HSE06 predicts that Mo on the Ga site in monoclinic Ga2O3 (charge +1, spin 1, on the Ga site with 6 O at a mean 2.00 Å, about C1 symmetry, nucleus: Mo with 6 O at 1.94 to 2.11 Å, part of the defect and with the most spin) has an integrated spin magnetization in the atom's Voronoi volume of 1.624 electrons, a s-orbital spin population in the atom's PAW sphere of 0.007 electrons, a net p-electron spin within the atom's projector augmented-wave sphere of -0.001 electrons, a d-orbital spin population in the atom's PAW sphere of 1.498 electrons and a N_f↑ − N_f↓ in the atom's PAW sphere of 0.002 electrons.

HSE06 predicts that Nb on the Hf site next to N on the O site in monoclinic HfO2 (charge +1, spin 1/2, on the O site with 3 Hf at a mean 2.08 Å, about C1 symmetry, nucleus: Nb with 6 O at 1.92 to 2.20 Å and 1 N at 2.01 Å, part of the defect, 2.01 Å from the atom with the most spin) (remark: transition-metal guests' couplings missed their lab check; this charge is never the stable one) has a smallest-magnitude principal value of the ⁹³Nb hyperfine tensor of -42.2 MHz, an intermediate-magnitude principal value of the ⁹³Nb hyperfine tensor of -47.0 MHz, a principal component of A(⁹³Nb) with the largest absolute value of -53.5 MHz and an A_iso,core(⁹³Nb) of 1.43 MHz.

PBEsol at r2SCAN's lattice gives P on the Te site in CdTe (charge -1, Td symmetry, local vibrational mode: the only one, 3-fold degenerate) a harmonic vibrational frequency (64-site supercell, single k-point) of 293 cm^-1.

rev-vdW-DF2//r2SCAN+rVV10 gives the reaction Si-H* + SiH3Me → Si-SiH2Me* + H2 (ligand exchange on a hydrogen-ended surface) on Si(100)-2×1 fully terminated by H–Si–Si–H dimers (computational cell spanning 1.18 nm^2) (remark: not checked against measurements; a lower path may exist; a state may be no true minimum) an E(TS) − E(adsorbed products) of 2.41 eV.

HSE06 gives the Al vacancy next to Ga on the Al site in theta-Al2O3 (charge -2, spin 1/2, on the Al site with 4 O at a mean 1.77 Å and the Al site with 4 O at a mean 1.77 Å, about C1 symmetry, nucleus: Al with 6 O at 1.81 to 2.09 Å, part of the defect, 6.33 Å from the atom with the most spin) (remark: the isotropic part lacks core polarization) a ²⁷Al Fermi contact coupling A_iso of -0.03 MHz and an axial part b of the aluminum-27 hyperfine interaction (A∥ = A_iso + 2b) of 0.07 MHz.

r2SCAN gives an In atom (with a share of the trapped electrons; neighbours O at 2.09, 2.10, 2.10 and 2.32 Å; nearest metal In at 3.02 Å; 2.13 Å from the defect) at an O vacancy holding one H (charge -1; as H on metal; the missing O was bonded to 2 In and 1 Ga; nearest metals In at 1.6 Å, In at 2.1 Å, Ga at 2.4 Å, Zn at 3.6 Å and In at 3.9 Å) in amorphous In-Ga-Zn oxide (In:Ga:Zn = 10:1:1) (remark: such values missed their lab check, which had only other elements; a learned potential made the glass; it may ionize in a larger cell; metals trap two of the electrons, and in HSE06 such forms are almost never as stable as charge +1) a ¹¹⁵In nuclear quadrupole coupling constant (C_Q) of 123 MHz and a η_Q of 0.74.

HSE06 ΔSCF on r2SCAN+rVV10 geometries predicts that a surface O atom (bonded to H and Zr; accepting an H bond from O; 0.3 Å above the adsorbate-free surface's top heavy atom) beside intact adsorbed Ti(NMe2)4 on hydroxylated monoclinic ZrO2(-111), with 4.5 bridging OH per nm² (coverage 0.75 per nm²) (remark: its lab check passed, but had no case like this; a bond of the surface opens) has an O 1s binding energy (referenced to the vacuum level of the adsorbate-free surface, calibrated to one measured line) of 535.32 eV and an O 1s core-level shift with respect to the substrate line of 0.68 eV.

PBE0-D3(BJ)//ωB97X-D3(BJ) gives the gas-phase dissociative electron attachment e⁻ + Fe(CO)4(NMe3) → Fe(CO)3(NMe3)⁻ + CO (remark: not checked against measurements; the double hybrid and the other functionals disagree) a reaction threshold energy from thermochemistry at 0 K of 0.36 eV.

r2SCAN + Landauer transport predicts that the Zn_Ni defect at the Σ9 (221)[1-10] symmetric tilt GB in CsCl-type NiAl (solute coverage of 4.06 nm⁻²) (remark: this method missed its lab check on pure metals' clean boundaries; a lower structure may exist; may not be converged) has a solute-induced increase in specific grain boundary resistance of -0.1 fΩ m², a specific resistance (resistance × area) of 1.01 fΩ m², an electron reflection coefficient R (mean) of 51.7 % and a Landauer G/A of 0.5113 ×10¹⁵ S/m².

RPBE on rescaled r2SCAN geometries gives interstitial O paired with Si substituting for Cu in tetragonal CuAl2 (I4/mcm, #140) (theta phase, supercell of 96 atoms when defect-free) (remark: not checked against measurements; the lone Si has another site of nearly the same energy) a binding energy E_b in the most energetically favorable arrangement identified (positive values indicate attraction) of -0.004 eV.

LAK on r2SCAN geometries predicts that an O atom (bonded to 2 In and 2 Zn; 2.66 Å from the defect) at interstitial H (charge +1; as a hydroxyl; nearest metals Zn at 2.5 Å, Zn at 2.5 Å, In at 2.7 Å, In at 3.0 Å and In at 3.0 Å) in a-InZnO (In:Zn = 1:1) (remark: such values missed their lab check; a learned potential made the glass) has a ¹⁷O C_Q of -2.33 MHz.

ωB97M-V//ωB97X-D3(BJ) predicts that the gas-phase oxidative addition IrCp(CO) + HBr → IrHCpBr(CO) (remark: this method missed its lab check on transition metals' reaction enthalpies; strong spin-orbit coupling is left out) has a 298 K reaction enthalpy of -262.2 kJ/mol, a Gibbs free energy change for the reaction at 100 °C and 1 bar of -202.0 kJ/mol, a Gibbs free energy change for the reaction at 200 °C and 1 bar of -185.5 kJ/mol, a Gibbs free energy change for the reaction at 300 °C and 1 bar of -169.0 kJ/mol and a Gibbs free energy change for the reaction at 400 °C and 1 bar of -152.5 kJ/mol.

r2SCAN+rVV10 on rev-vdW-DF2 geometries gives an ordered monolayer of the thiol C7H8S (R-SH → RS* + ½ H2, R = benzyl) on Pt(111) (clean surface) (Γ = 5 molecules nm⁻², 2/cell) (remark: this kind of calculation missed its lab check; such changes were mostly too negative) a change in work function after coating (Δφ) of -2.23 eV.

RPBE predicts that Cu at the coincidence boundary between Mo (110) and Ti (0001) (1 solute per 1.05 nm², 15:14 surface unit cell match, twist angle 0.4°, Ti strain 1.4% and -0.6%) (remark: the same calculation in r2SCAN missed its lab check; an idealized interface, with no sites tried inside the Ti; the partner has distorted; may depend strongly on the coverage; the host has moments that may be an artifact) has an effect of solute on work of separation, per solute atom, Rice-Wang (positive = cohesion-enhancing, negative = embrittling), Mo-side fracture surface carrying the solute of 0.36 eV.

r2SCAN-D4//rev-vdW-DF2 predicts that solid Fe(C6H12NS2)3 (C6H12NS2 has SMILES CCN(C(=S)[S-])C(C)C) (molecular crystal, space group P21/c, 4 formula units per primitive cell) (remark: the same calculation in rev-vdW-DF2 missed its lab check on differences between like compounds) has a static-lattice sublimation energy of 188.4 kJ/mol, a ΔH_sub(298 K) estimated as ΔE_static − 2RT of 183.4 kJ/mol and a DFT-D4 dispersion term in the electronic sublimation energy of 117.6 kJ/mol.

r2SCAN ΔSCF on r2SCAN+rVV10 geometries predicts that a surface In atom (bonded to 3 P, and to N of the adsorbate; 0.3 Å below the adsorbate-free surface's top heavy atom) beside intact adsorbed SiMe3(NMe2) on clean (110)-oriented InP surface (adsorbed at a surface density of 0.68 × 10¹⁴ per cm²) (remark: its lab check passed, but had no case like this) has an In 3d5/2 core-level shift with respect to the substrate line of 0.06 eV, an In 3d5/2 BE shift from the substrate line (initial-state part only) of -0.14 eV and a screening component of the substrate-referenced indium 3d5/2 binding-energy shift of 0.20 eV.

r2SCAN+rVV10 predicts that ZrO2 (polar orthorhombic Pca2₁) doped with Be on 3.12% of the cation sublattice and charge-balanced by vacancies on 1.56% of O sites ((001)-oriented film at 0% epitaxial strain, biaxial, one Zr31BeO63 special quasirandom structure, uniform switching in which polar layers become spacers and vice versa) has a volume per cation site (TS) of 34.01 Å3 and a theoretical E_gap (at the transition state) of 4.42 eV.

optB88-vdW//rev-vdW-DF2 predicts that the surface step CoH(PF3)4(ads) → CoH(PF3)3(ads) + PF3(ads) on Co/Si-terminated CoSi(100) with a preadsorbed H coverage of 10.2 nm⁻² (periodic surface cell of 1.56 square nanometres) (remark: the same calculation in rev-vdW-DF2 missed its lab check on clean surfaces' barriers; only an estimate, as no saddle converged) has an activation barrier relative to the adsorbed reactant of 2.22 eV and a transition-state energy relative to the gas-phase reactant of 1.41 eV.

HSE06 gives Nb on the La site in rhombohedral perovskite LaAlO3 (each chemical potential set to the energy per atom of the pure element) (remark: a hybrid suits this metal reservoir poorly; not checked against measurements) a formation energy at the VBM for charge state -2 of 16.00 eV.

PBEsol ΔSCF on HSE06 geometries predicts that a Zn atom (bonded to 4 O at 1.92 to 2.07 Å; 2.4 Å from the defect's centre; 6.1 Å into the amorphous InGaZnO4 from the other interface) at an O vacancy with added H (charge +3; 6.3 Å into the amorphous InGaZnO4 from the interface) in a stack of a-SiO2 on a-InGaZnO4 (remark: atoms' shifts narrowly missed their lab check; one small model of the interface; includes a wider rearrangement of the stack; an unsure alignment; atoms move off their sites; the passivant doesn't stay bonded at the defect) has a Zn 2p chemical shift from the average binding energy in the bulk-like region of the amorphous InGaZnO4 in the absence of the defect of 0.54 eV, an initial-state contribution to the Zn 2p core-level shift relative to the mean line position inside defect-free amorphous InGaZnO4 of 0.77 eV and a Zn 2p final-state shift, referenced to the mean peak position in the interior of the pristine amorphous InGaZnO4 of -0.23 eV.

HSE06 gives an O vacancy near the interface of orthorhombic HfO2(100) on amorphous Al2O3 (5.9 Å from interface 1 on the orthorhombic HfO2 side, site coordinated by 3 Hf) (remark: one site in one model; this method missed its lab check) an isotropic hyperfine coupling constant A_iso of the 177Hf nucleus with the most spin density, charge state -1 of -21.9 MHz.

LAK on r2SCAN geometries predicts that a Zn atom (with a share of the trapped electrons; neighbours O at 1.92, 1.94 and 2.01 Å; nearest metal Zn at 2.47 Å; 4.43 Å from the defect) at interstitial H (charge -1; as a hydroxyl; nearest metals Ga at 2.2 Å, Ga at 2.5 Å, Zn at 2.6 Å, Zn at 2.6 Å and Zn at 2.9 Å) in a-GaZnO (Ga:Zn = 1:5) (remark: such values missed their lab check; a learned potential made the glass; it may ionize in a larger cell; metals trap two of the electrons, and in HSE06 such forms are almost never as stable as charge +1) has a C_Q(⁶⁷Zn) of -22.6 MHz and a η_Q of 0.80.

harmonic transition-state theory on RPBE//rev-vdW-DF2 gives the reaction AlH(Cp)* → AlH* + (Cp)* on Al/Cu-terminated η2-CuAl(001) (axes b < c < a) a log10(k_1/s⁻¹), forward step, T = 200 °C of 7.7, a log10(k_1/s⁻¹), forward step, T = 300 °C of 8.5, a log10(k_1/s⁻¹), forward step, T = 400 °C of 9.0 and a common logarithm of the rate constant of the back reaction in s⁻¹ per site, at 300 °C and unit coverages of 8.1.

HSE06 predicts that the O vacancy next to W on the Hf site in HfZrO4 (Pc, #7) (polar orthorhombic phase, Hf and Zr in alternate (001) planes, charge -1, spin 1/2, on the O site with 1 Hf and 2 Zr at a mean 2.11 Å, about C1 symmetry, nucleus: Zr with 7 O at 2.03 to 2.32 Å, 3.44 Å from the atom with the most spin) (remark: hardly checked against measurements for such a metal; this charge is never the stable one; the ground state is unsure; the isotropic part lacks core polarization) has an anisotropic component (A∥ − A_iso)/2 of the ⁹¹Zr hyperfine tensor of 0.37 MHz.